First-principles data

compound	case	method	remark	isotropic Hf-177 hyperfine coupling constant of the atom with the largest spin density, charge state -1 [MHz]
V_O with 2 added H near the m-HfO2(001)/a-SiO2 interface	5.9 Å into the monoclinic HfO2 from interface 1	HSE06	one site in one model; its depth differs with its charge; this method missed its lab check	-51.0